Computed values

With r2SCAN meta-GGA, we obtain for a dilute Hf impurity in ordered TiGe0.5Si1.5 (space group Pmmn) a heat of solution of Hf of -1.46 eV, a heat of solution of Hf at saturation of 0.23 eV and a change of volume by one atom of Hf of 5.6 Å³.
Calculations on a dilute Hf impurity in Zr3AlC (zirconium aluminum carbide) (space group Cmcm) with r2SCAN meta-GGA yield a heat of solution of Hf of -0.02 eV, a heat of solution of Hf at saturation of 0.08 eV and a change of volume by one atom of Hf of -1.4 Å³.